Computed values

With r2SCAN, we obtain for tetragonal Zr₂RuPtSb₂ (space group I4̄2d) an electron–LO-phonon coupling constant αe of 0.487, a polaron binding energy E_pol (electron) of 14 meV and a polaron mass for electrons of 1.3 m₀.
With r2SCAN, we obtain for 8H-SiC (space group P63mc) an electron–LO-phonon coupling constant αe of 0.351, a polaron binding energy E_pol (electron) of 43 meV, a polaron mass for electrons of 0.46 m₀, a dimensionless Fröhlich hole–phonon coupling constant of 0.642, a hole polaron stabilization energy of 78 meV and a polaron-renormalised hole mass of 1.6 m₀.
With r2SCAN, we obtain for hexagonal BeS (space group P6₃mc) an electron–LO-phonon coupling constant αe of 0.564, a polaron binding energy E_pol (electron) of 47 meV, a polaron mass for electrons of 0.61 m₀, a dimensionless Fröhlich hole–phonon coupling constant of 0.856, a hole polaron stabilization energy of 72 meV and a polaron-renormalised hole mass of 1.5 m₀.
Calculations on orthorhombic W₂O₃(PO₄)₂ (space group Pnma) with r2SCAN yield an electron–LO-phonon coupling constant αe of 4.61 and a polaron binding energy E_pol (electron) of 382 meV.
Calculations on monoclinic La₂Ti₂SiO₉ (space group C2/m) with r2SCAN yield an electron–LO-phonon coupling constant αe of 7.51.
With r2SCAN, we obtain for monoclinic BaNiN₃ (space group C2/m) an electron–LO-phonon coupling constant αe of 2.91 and a polaron binding energy E_pol (electron) of 97 meV.